DFT results

crystal, case, theory, remark, result
NMe3 adsorbed on amorphous HfO2 with 6.7 OH per nm², associative (non-dissociative) adsorption at 0.84 nm⁻², r2SCAN+rVV10, "not checked against measurements; one small patch, and a learned potential made the glass", adsorption energy (negative if bound) -1.22 eV
adsorbed SiO on Si-terminated Mo3Si(110), -, r2SCAN+rVV10//rev-vdW-DF2, the same calculation in rev-vdW-DF2 missed its lab check, "adsorption energy E_ads (negative = bound) -3.11 eV; formation energy referenced to gas-phase H2O, SiH4 and H2 -1.36 eV"
ZnMe2 adsorbed on β-Si3N4(0001) with 6.0 NH2 and 6.0 NH per nm², "coverage 0.67 per nm², intact", rev-vdW-DF2//r2SCAN+rVV10, not checked against measurements, adsorption energy (negative if bound) -0.39 eV
NH adsorbed on amorphous Al2O3 with 7.2 OH per nm², "coverage 0.90 per nm², intact", RPBE-D3//r2SCAN+rVV10, "not checked against measurements; one small patch, and a learned potential made the glass; the surface is metastable, as it has a lower form; at best metastable, as a reacted form is lower in r2SCAN+rVV10; a bond of the surface opens", adsorption energy (negative if bound) -1.42 eV
CH4 adsorbate on Mo(111), -, RPBE//rev-vdW-DF2, the same calculation in rev-vdW-DF2 missed its lab check, adsorption energy E_ads (negative = bound) 0.12 eV
"GaEt3 adsorbed on AlN(0001), with NH2 on three in four of the top Al atoms and NH3 on the rest", associative (non-dissociative) adsorption at 1.00 nm⁻², rev-vdW-DF2//r2SCAN+rVV10, not checked against measurements; the slab has an unscreened polarization field, adsorption energy (negative if bound) -0.74 eV
"ZnMe2 adsorbed on fluorinated bixbyite In2O3(111), with 10.1 F per nm²", associative (non-dissociative) adsorption at 0.56 nm⁻², RPBE-D3//r2SCAN+rVV10, "not checked against measurements; its spin isn't that in which it was relaxed; the gap nearly closes, so it's sensitive to the cell and method; one of several forms of this termination; at best metastable, as a reacted form is lower in r2SCAN+rVV10", adsorption energy (negative if bound) -0.77 eV
Al(CH3)3 on mono-H-terminated Si(100)-2×1 (one H per dimer atom), associative (non-dissociative) adsorption at 0.85 nm⁻², RPA@PBEsol//r2SCAN+rVV10, "not checked against measurements; counts from the monomer, though the vapour can be largely dimers", adsorption energy (negative if bound) -0.38 eV
Ta(NMe2)5 adsorbed on α-cristobalite SiO2(101) with 2.4 OSiMe3 and 2.4 OH per nm², associative (non-dissociative) adsorption at 0.61 nm⁻², r2SCAN+rVV10, not checked against measurements; one of several forms of this termination, adsorption energy (negative if bound) -0.68 eV
BH2N(C(CH3)(NCH3))(CH3) adsorbed at the (0001) facet of Co, -, rev-vdW-DF2, this method missed its lab check, "adsorption energy E_ads (negative = bound) -2.39 eV; formation energy (gas-phase reference states: BH3, NH3, CH4, H2) 0.70 eV"
O2 on the (0001) surface of ruthenium precovered with 2.0 CH2CHCHCH2 species per nm², A = 1.02 nm², rev-vdW-DF2, this method missed its lab check on clean surfaces; an adsorbed state may be short-lived, adsorption energy E_ads (negative = bound) -2.29 eV
O-precovered Ir(111) slab (5.0 O atoms/nm²) with adsorbed Ir(acac)3, "1.61 nm² cell, acac: acetylacetonate", r2SCAN+rVV10//rev-vdW-DF2, the same calculation in rev-vdW-DF2 missed its lab check on clean surfaces, adsorption energy E_ads (negative = bound) -2.50 eV; change in E_ads with respect to the pristine surface (positive = less strongly bound) 0.56 eV